Calculated properties

We ran DD-RSH-CAM on ScIn$_{2}$N$_{3}$ (space group #156) and found that its calculated band gap is 1.56 eV. We ran BEEF-vdW on SrNiAlGe$_{2}$ (space group #107) and found that its volume is 19.8 Å³ per atom. We ran hybrid DFT (HSE06) on PtCu$_{2}$In (space group #119) and found that its calculated band gap is 0.00 eV. When Rb$_{2}$PdF$_{5}$ (space group #123) (-2.4% biaxial strain in the (100) plane) is calculated with DFT-PBEsol, the volume is 18.6 Å³ per atom. When MgZn4SeTe4 (space group R3m) is calculated with hybrid DFT (HSE06) (remark: without LO-TO splitting), the top optical phonon is 293 cm⁻¹. We ran hybrid DFT (HSE06) on ordered In$_{0.75}$Al$_{0.25}$As (space group #25) and found that its highest zone-centre vibration of the computed cell is 347.3 cm⁻¹. We ran DFT (LDA) on Mg2CdSnS4 (space group R3m) and found that its mean electron mass is 0.27 electron masses. When AlB7P8 (space group P3m1) is calculated with DFT-PBEsol, the mean electron mass is 0.33 electron masses. When MgAuSb (space group #216) is calculated with PET-OMat-S (machine-learned potential), the energy of formation is -0.40 eV per atom. We ran hybrid DFT (HSE06) on CdB$_{2}$ZrS$_{3}$O$_{3}$ (space group #1) and found that its calculated smallest direct gap is 3.622 eV, its hole mass (harmonic mean over directions) is 1.731 m_e, its shear modulus (Hill average) is 20.80 GPa, its Young's modulus (Hill average) is 52.14 GPa, its Poisson's ratio (Hill average) is 0.253 and its longitudinal speed of sound in a polycrystal is 4.258 km/s. We ran DFT-PBEsol on ordered Sn$_{0.125}$Si$_{0.875}$ (space group #8) (+0.8% biaxial strain in the (001) plane) and found that its energy relative to the unstrained cell is 1.425 meV/atom and its mean in-plane stress, positive in tension is 1.311 GPa. We ran DFT-PBEsol on InAl$_{5}$As$_{3}$Sb$_{3}$ (space group #156) and found that its volume is 26.8 Å³ per atom. When ordered Mg$_{0.5}$Zn$_{0.5}$Se (space group #115) (at 1 GPa) is calculated with hybrid DFT (HSE06), the calculated band gap is 3.00 eV. When Sc$_{2}$IrAg (space group #123) is calculated with rMS-RPBEl, the energy of formation is -0.63 eV per atom. We ran DFT (r2SCAN) on Sr$_{4}$AgAu$_{3}$Bi$_{4}$ (space group #8) and found that its density of states within about 0.4 eV of the Fermi level is 0.072 states/eV per atom and its energy of mixing from SrAuBi and SrAgBi in the P63mc structure is 1.899 meV/atom. When InP (indium monophosphide) (+0.8% uniaxial strain along [110]) is calculated with hybrid DFT (HSE06), the calculated band gap is 1.32 eV. Experiment gives InP (F-43m) a band gap of 1.3 eV (p-type). We ran hybrid DFT (HSE06) on YIrH$_{6}$ (space group #166) and found that its elastic constant C13 is 44.64 GPa, its elastic constant C33 is 150.9 GPa, its elastic constant C44 is 34.83 GPa, its Poisson's ratio (Hill average) is 0.258, its longitudinal speed of sound in a polycrystal is 4.578 km/s and its transverse speed of sound in a polycrystal is 2.616 km/s. When Y$_{2}$Se$_{2}$S (space group #2) is calculated with DFT (LDA) (remark: doubtful: it includes the strain energy of another functional's geometry), the energy of mixing from Y2Se3 and Y2S3 in the C2/m structure is -1.693 meV/atom. When SrMgAuSi$_{2}$ (space group #119) is calculated with DFT-PBEsol, the density of states within about 0.2 eV of the Fermi level is 0.238 states/eV per atom, the shear modulus (Hill average) is 51.46 GPa, the Young's modulus (Hill average) is 125.8 GPa, the elastic constant C11 is 134.6 GPa, the elastic constant C12 is 36.53 GPa and the elastic constant C13 is 47.46 GPa. We ran hybrid DFT (HSE06) on HgIn$_{4}$Sb$_{4}$Se (space group #160) and found that its calculated smallest direct gap is 0.169 eV. We ran PET-MAD-S 1.6 (machine-learned potential) on Ti4TaPd3 (space group P4/mmm) (remark: without LO-TO splitting) and found that its top optical phonon is 247 cm⁻¹. When La$_{4}$Ti$_{2}$MgZnN$_{2}$ (space group #139) is calculated with DFT (r2SCAN), the net moment is 0.32 μB per atom. When Mg$_{2}$SiO$_{4}$ (dimagnesium silicate) (space group #164) is calculated with vdW-DF-cx, the calculated smallest direct gap is 4.890 eV. When Mg2SiO4 (forsterite, Pnma) is measured, the band gap is 8.7 eV (300 K, normal-incidence specular reflectance). When Sr$_{3}$Hf$_{2}$PbO$_{9}$ (space group #164) is calculated with r²SCAN+rVV10, the volume is 14.2 Å³ per atom. We ran DFT (r2SCAN) on V$_{2}$PdN (space group #160) and found that its energy of formation is -0.79 eV per atom. We ran DFT-PBEsol on InGa$_{4}$N$_{2}$As$_{3}$ (space group #160) and found that its volume is 18.8 Å³ per atom. We ran DFT (r2SCAN) on LuCuSn (space group #194) and found that its density is 9.638 g/cm³, its mean distance to the nearest neighbour is 2.756 Å, its lattice constant a is 4.446 Å, its lattice constant c is 7.192 Å and its mean distance from the Sn site to its 3 nearest neighbours is 2.567 Å. In experiments on LuCuSn (P63/mmc), a = 4.457, c = 7.093 Å (CaIn2 type). When Ba2PbSnSe3S (space group Pm) (-1% uniaxial strain along [001]) is calculated with DD-r²SCANH, the calculated smallest direct gap is 2.148 eV. We ran PBEsol+U on Y$_{2}$CuAu (space group #225) (remark: without LO-TO splitting) and found that its top optical phonon is 164 cm⁻¹. When Ca$_{4}$AsSbO (space group #107) (+1.6% biaxial strain in the (100) plane, other dimensions held) is calculated with MACE-MPA-0 (machine-learned potential) (remark: without LO-TO splitting), the top optical phonon is 347 cm⁻¹. We ran DFT-PBEsol on CuPt₂B (space group Imma) and found that its transverse speed of sound in a polycrystal is 1.468 km/s and its elastic Debye temperature is 214.1 K. We ran DFT-PBEsol on TaRh$_{2}$Al (space group #139) and found that its elastic constant C13 is 195.6 GPa, its elastic constant C33 is 356.3 GPa, its elastic constant C44 is 84.09 GPa, its Drude plasma energy (mean over directions) is 3.712 eV, its Drude plasma energy (in the basal plane) is 3.055 eV and its Drude plasma energy (along c) is 4.762 eV.